## hexagonal lithium cadmium borate, T/K = 300
r²SCAN results
lattice thermal conductivity (a): 4.3 W/(m K)
lattice thermal conductivity (b): 4.3 W/(m K)
lattice thermal conductivity (c): 13 W/(m K)

## InBiO4 (P2/c, no. 13), T/K = 300
r²SCAN results
frequency below which heat is carried in 100 nm grains (50%): 83 cm-1
frequency below which heat is carried in 100 nm grains (90%): 236 cm-1

## IrRhTa6 (Pm-3, no. 200)
PBEsol with spin–orbit coupling results
phonon energy below which half of the resistivity at 77 K lies: 15 meV

## BeZn3Se4 (P-43m, no. 215)
r²SCAN results
rms displacement along one axis at 0 K (Zn): 0.047 Å
rms displacement along one axis at 0 K (Be): 0.071 Å
rms displacement along one axis at 0 K (Se): 0.041 Å

## Ge3SiO8 (P3_221, no. 154)
r²SCAN results
highest polar longitudinal frequency: 1090 cm-1

## NaLi2PO4 (Pnma), holes
HSE06 with spin–orbit coupling results
remark: The holes are so heavy that they may hop rather than move in bands, which the calculation assumes
Seebeck coefficient at 600 K (doping 1e+18 per cm³): 832 μV/K
Seebeck coefficient at 600 K (doping 1e+19 per cm³): 634 μV/K
Seebeck coefficient at 600 K (doping 1e+20 per cm³): 436 μV/K
Seebeck coefficient at 600 K (doping 1e+21 per cm³): 239 μV/K

## olivine-type SnMn2Se4, T/K = 300
r2SCAN+rVV10 results
frequency below which heat is carried in 100 nm grains (50%): 37 cm-1
frequency below which heat is carried in 100 nm grains (90%): 94 cm-1

## barium orthovanadate (R-3m, no. 166), V 2p core-level photoemission, reference: vanadium, in space group 229
r²SCAN results
binding energy from the valence band top: 513.92 eV
binding energy shift: 1.82 eV
initial state part of the shift: -0.43 eV
screening part of the shift: 2.26 eV

## CaSrGe (Pnma, no. 62)
r²SCAN results
electron Frohlich coupling: 0.611
electron polaron binding: 12 meV
electron polaron mass: 0.31 m_e
hole Frohlich coupling: 0.848
hole polaron binding: 17 meV
mean longitudinal polar phonon: 20 meV

## AuBa2As (Fm-3m, no. 225)
r2SCAN+rVV10 results
volume: 31.0 Å³ per atom

## 1T-zirconium disulphide
r2SCAN with spin–orbit coupling results
remark: The undoped crystal's own electrons and holes change the coefficient by 10 μV/K or more up to 10¹⁸ per cm³ at 900 K, and the second set's often at heavier doping and lower temperature too. Those values hang on the gap, and on giving electrons and holes the same relaxation time. r2SCAN usually makes a gap too narrow. HSE06 gives these bands a gap of 1.66 eV
undoped Seebeck coefficient with scattering by density of states (600 K): 213 μV/K
undoped Seebeck coefficient with scattering by density of states (900 K): 209 μV/K

## RuSi4P4 (P1, no. 1), T/K = 300
r²SCAN results
median free path (heat carriers): 210 nm
median speed (heat carriers): 4.4 km/s
median lifetime (heat carriers): 44 ps

## MgBaS2 (Pmmn, no. 59), n-type conduction
r2SCAN with spin–orbit coupling results
Seebeck coefficient at 300 K (doping 1e+18 per cm³): -411 μV/K
Seebeck coefficient at 300 K (doping 1e+19 per cm³): -220 μV/K
Seebeck coefficient at 300 K (doping 1e+20 per cm³): -71 μV/K

## AlTaO4 (Pnc2)
r²SCAN results
electronic permittivity: 4.32
ionic permittivity: 16.1
refractive index: 2.08
birefringence: 0.092
reflectance below the gap: 0.123
electronic polarisability: 7.60 Å³ per formula unit

## YAgSn (P63mc), holes
HSE06 with spin–orbit coupling results
highest power factor over relaxation time (300 K): 0.81 ×10¹⁰ W/(m K² s)
highest power factor over relaxation time (600 K): 3.0 ×10¹⁰ W/(m K² s)
highest power factor over relaxation time (900 K): 5.1 ×10¹⁰ W/(m K² s)

## GaCo2Nb2Sb (I-42d, no. 122)
r²SCAN results
highest phonon frequency: 329 cm-1
highest longitudinal phonon frequency at gamma: 329 cm-1
mean phonon frequency: 204 cm-1
Debye temperature of the mean phonon frequency: 391 K
widest phonon gap: 0 cm-1
zero point energy: 37.9 meV/atom